{"formula": "CH3NH* → CH3* + NH* on Si-terminated IrSi(011) (lattice parameters b < a < c)", "xc": "optB88-vdW//rev-vdW-DF2", "remark": "not checked against measurements", "ΔE of reaction with adsorbates at infinite separation [eV]": 0.40}